DFT results

Calculations on an O atom (bonded to 2 Ga and 1 Zn; 2.69 Å from the defect) at an O vacancy (charge +2; the missing O was bonded to 1 Ga and 2 Zn; nearest metals Zn at 2.1 Å, Zn at 3.1 Å, Zn at 3.3 Å, Zn at 3.4 Å and In at 3.4 Å) in amorphous InGaZnO4 of low density (5.24 g/cm³) with LAK on r2SCAN geometries (remark: such values missed their lab check; a learned potential made the glass; includes a lasting rearrangement of the glass) yield a ¹⁷O C_Q of 4.60 MHz.